Formula; Symmetry; Theory; Result
lanthanum gadolinium oxide; Pnma, #62; HSE; calculated least direct gap 6.13 eV
VRu3Ir2; P1, #1; r²SCAN; net magnetic moment 0.0 μB/atom